First-principles data

Within r2SCAN with the RPA's correction, a neutral vacant Zn site (Va(Zn)) in wurtzite-derived Zn3WN4 is found to have a RPA-corrected E_f(V_Zn) of 5.49 eV.
Fe3Al3Si2 in No. 1 was studied in DFT (r2SCAN), where its cell volume per atom equals 12.3 Å^3/atom.
Within DFT (r2SCAN), VReSi4 in No. 12 is found to have a heat of formation of -0.43 eV atom⁻¹.
Within GW (G0W0 from r2SCAN), Rb2CaSiO4 in No. 82 (start: r²SCAN) is found to have a computed E_gap of 6.35 eV.